| Formula | Space group | Case | Theory | Remark | Result |
|---|---|---|---|---|---|
| a single Cu adatom at a B step (with a triangular microfacet) of Pt(111) | - | - | PBEsol | the same calculation in r2SCAN+rVV10 missed its lab check on barriers | diffusion barrier for hops on the terrace above the step 0.179 eV; edge-diffusion activation barrier at the lower step edge (hop mechanism) 0.323 eV; activation energy for hopping down over the step edge, starting at the upper edge 0.486 eV; E_ES (hopping), descent saddle relative to terrace saddle 0.275 eV; energy barrier for an adatom at the upper step edge to descend by exchange with a step-edge atom 0.858 eV; step-edge (Ehrlich–Schwoebel) barrier for interlayer exchange, descent saddle minus terrace saddle 0.647 eV |
| the reaction CH3NHCH2* → CH3NHCH* + H* on Cu(111) | - | - | RPBE//rev-vdW-DF2 | - | activation energy from the adsorbed reactant 0.89 eV |
| gaseous Hf(MeCp)(NMe2) | - | name: (dimethylamido)(methylcyclopentadienyl)hafnium | B2GP-PLYP-D3(BJ)//ωB97X-D3(BJ) | a ground state's spin is unsure | singlet–triplet electronic energy gap (E_T − E_S) 0.16 eV |
| a free-standing (111) film of 5 cation layers cut from monoclinic (P21/c) Hf0.5Zr0.5O2 | - | Hf and Zr in alternate planes, with 5 H2O taken up on each face per 49 Å² cell | PBEsol on r²SCAN+rVV10 geometries | not checked against measurements | total energy referenced to the bulk monoclinic (P21/c) crystal and isolated H2O molecules at T = 0 K -163.0 meV per cation |
| formation of [La(H3SiO4)(H2O)7]²⁺ and 2 H2O from [La(H2O)9]³⁺ and H3SiO4⁻ in aqueous solution | - | ligand, in any protonation state: silicate | ωB97M-V/C-PCM//B3LYP-D4 with no outer waters | the same calculation in ωB97M-V/SMD missed its lab check | log10 K_assoc at T = 25 °C 15.6 |
| near-interface Si dangling bond with two C and one N back-bonds at nitrided SiO2 on 4H-SiC(11-20) | - | 0.6 Å into the 4H-SiC from interface 1, total charge 0, reaction: Si• + H2 → Si-H + H | HSE06 + transition-state theory with a kT/h prefactor | one path at one site in one model; this method missed its lab check | log10 of the forward rate constant (s⁻¹) from the ZPE-corrected barrier at 125 °C 7.1; log10 of the forward rate constant (s⁻¹) from the ZPE-corrected barrier at 400 °C 9.7 |
| the reaction SiCl2F* → SiCl2* + F* on Si-terminated tetragonal WSi2(112) | - | - | r²SCAN+rVV10//rev-vdW-DF2 | the same calculation in rev-vdW-DF2 missed its lab check | activation energy from the adsorbed reactant 0.96 eV |
| HfO2 (Pca2₁) doped with Ti at 6.25% of the cation sublattice | - | fully relaxed, one Hf30Ti2O64 SQS, uniform shift-across (SA) switching path through Pbcm, O passing through the cation planes | LDA | the same calculation in r2SCAN+rVV10 missed its lab check; real films switch at far lower fields | intrinsic coercive field from the maximum slope of the switching path, forward 18.3 MV/cm; backward intrinsic coercive field (maximum-slope estimate from the switching path) 18.3 MV/cm |
| Ru(0001) (clean surface) | - | (cyclopentadienyl)tris(dimethylamido)hafnium adsorbed on a full inhibitor layer of 1,3-dimethylimidazol-2-ylidene (bound by IMe → C5H7N2* + ½ H2; 3.8 per nm²), A = 1.57 nm² per cell | transition-state theory on r²SCAN+rVV10 | not checked against measurements; with estimated vibrations | log10 k_des (k_des in s⁻¹) for desorption of the intact molecule at 150 °C 12.1 |
| rhombohedral Zr3O | R-3c | r²SCAN geometry | r²SCAN + spin-orbit coupling + Boltzmann transport with a constant mean free path | the same calculation in r2SCAN missed its lab check; a component's sign depends on the scattering that is assumed; so anisotropic that a polycrystal's value can lie far from the mean | ordinary Hall effect (OHE) coefficient in a weak a-axis magnetic field at 295 K (negative for electrons) -6.67 ×10⁻¹⁰ m³/C; ordinary weak-field Hall coefficient at 295 K with the field along the c axis (negative for electron-like carriers) -1.84 ×10⁻¹⁰ m³/C; directional mean of the ordinary Hall coefficient for ω_cτ ≪ 1 at 295 K (R_H < 0 for electrons) -5.06 ×10⁻¹⁰ m³/C |
| H interstitial close to the Si(110)/SiO2 interface | - | Δz = 0.1 Å into Si from interface 2, 2 Si bonded in the +1 state, 1 Si in the -1 state | HSE06 | one site in one model | net spin polarization N↑ − N↓ in charge state 0 1 Bohr magnetons; closest-neighbor bond length of the H atom, to Si, charge state 0 1.498 Å; IAO charge of the H atom, charge state 0 -0.14 e; maximum on-site spin moment from Hirshfeld partitioning, on Si, charge state 0 0.38 Bohr magnetons |
| single Y atom on freestanding pristine monolayer 1T-PtS2 | - | - | RPBE on r²SCAN+rVV10 geometries | not checked against measurements | activation energy for penetration of the sheet from its lowest-energy site 2.66 eV |
| Mn–Sb pair (neutral atoms, isolated) | - | lowest unrestricted SCF solution located | scalar-relativistic r²SCAN | spin-contaminated, so the true ground state's may differ | N_α − N_β at R = 2.4 Å 4 |
| single argon atom on a pristine suspended single-layer 1H-WS2 membrane | - | - | transition-state theory on r²SCAN+rVV10 | not checked against measurements; rough, by a factor of ten or more; no tunnelling | log10 of the number of permeation-barrier crossings per pore per second from feed gas at 1 bar and 25 °C -240.1; common logarithm of the kinetic prefactor in s⁻¹ for transmission through one opening from gas at 1 bar and 25 °C 4.9; log10 of the number of permeation-barrier crossings per pore per second from feed gas at 1 bar and 400 °C -103.3; common logarithm of the kinetic prefactor in s⁻¹ for transmission through one opening from gas at 1 bar and 400 °C 5.2 |
| B2 RuGa | Pm-3m | - | r²SCAN + spin-orbit coupling | not checked against measurements | Sharvin conductance per unit area through the (001) plane 1.22 ×10¹⁵ S/m²; Sharvin conductance per unit area through the (110) plane 1.27 ×10¹⁵ S/m²; Sharvin conductance per unit area through the (111) plane 1.28 ×10¹⁵ S/m²; direction-averaged specific Sharvin conductance 1.26 ×10¹⁵ S/m² |
| cubic Mo | Im-3m | Al-F complex (substitutional Al and off-center substitutional F on two Mo sites), 108 atoms in the defect-free supercell | PBEsol on rescaled r²SCAN geometries | the same calculation in r2SCAN missed its lab check on indium's pairs in Cu and Ag; may include binding to the vacancy beside F | binding energy (most stable structure identified, positive for attraction and negative for repulsion) 0.294 eV |
| pristine TiN(100) | - | O atom (bonded to H and C, and to Ti of the surface) of intact adsorbed tBuCOOH, at a coverage of 0.86/nm² | r²SCAN ΔSCF on r²SCAN+rVV10 geometries | not checked against measurements; at best metastable, as a reacted form is lower | core-level O 1s binding-energy shift (relative to O bonded to H and C in gaseous tBuCOOH, after adding the adsorbate-free surface's work function) -3.91 eV; initial-state part of the O 1s shift (relative to O bonded to H and C in gaseous tBuCOOH, after adding the adsorbate-free surface's work function) -0.98 eV; final-state (screening) part of the O 1s shift (relative to O bonded to H and C in gaseous tBuCOOH, after adding the adsorbate-free surface's work function) -2.93 eV |
| gas-phase reaction MoCl(NH2)4 → Mo(NH2)4 + Cl | - | - | r²SCAN-D4//PBE0-D3(BJ) | - | BDE at 298 K 370.1 kJ/mol |
| H-covered Si(001)-2×1, with its top three layers of Ge | - | reaction H* + H* → H2(g) (recombinative desorption; both atoms leave one Ge atom) with both atoms from the first of two neighbouring top atoms that aren't dimerised (GeH-H and GeH-H), A = 2.36 nm² per surface cell | r²SCAN+rVV10 | this method missed its lab check on barriers | energy barrier 1.66 eV; reverse barrier from the adsorbed products 0.59 eV |
| gas-phase reaction Ti(NEt2)4 → Ti(NHEt)(NEt2)3 + C2H4 | - | - | ωB97M(2)//PBE0-D3(BJ) | not checked against measurements | enthalpy of activation at 298 K (one step) 260.5 kJ/mol |
| low-density a-InGaZnO4 model with ρ = 4.75 g·cm⁻³ | - | In atom (bonded to 5 O; to 4 O without the defect; 2.84 Å from the defect) at interstitial H (charge +1; as a hydroxyl; nearest metals Ga at 2.5 Å, Ga at 2.7 Å, In at 2.8 Å, Ga at 3.3 Å and Ga at 3.9 Å) | r²SCAN | such values missed their lab check, which had only other elements; a learned potential made the glass; includes a lasting rearrangement of the glass | QCC C_Q for In-115 154 MHz; electric field gradient asymmetry parameter 0.48 |
| aqueous Si–Ge hydrolysis (cluster: SiH2(GeH3)-GeH3, model for: SiGe, reagent: H2O, assisting species: NH3) | - | 3 extra explicit H2O, [etchant] = 1 M, direct route, no adduct | LC-ωPBE-D3(BJ)/SMD//B3LYP-D4 | this method missed its lab check; the change with temperature is unreliable; ωB97M-V's barriers for Ge and SiGe are far above those from measured etch rates | log10 k (Eyring, per bond, k in s⁻¹, 80 °C, 1 M etchant) -0.4 |
| Ca-substituted perovskite SrTiO3 (4 Ca on Sr sites per 8 formula units) | - | one quasi-random cell, (001) film at +2% biaxial strain, space group Pm, pseudocubic axes a ≤ b, single domain at 0 K and fixed strain | r²SCAN+rVV10 with PBEsol's Born charges and ε∞ | this method missed its lab check; the perovskite cell's tilts and polarity may come from its cation order; for one orientation of the dopants; the cell is polar, so this may be a frozen ferroelectric's response; omits the quantum motion that keeps real SrTiO3 non-polar | average total (electronic + ionic) dielectric constant 62.3; out-of-plane ε(0) 64.4; zero-frequency relative permittivity along a 33.4; total (electronic + ionic) dielectric constant along b 89.0; static permittivity parallel to the c axis 64.4 |
| sapphire (Al2O3) | - | hafnium-on-aluminum substitution neighboring the hydrogen interstitial, defect charge -2, C1 point symmetry | HSE06 at r²SCAN's lattice | - | bond length r(H–Al) in the defect centre 1.639 Å |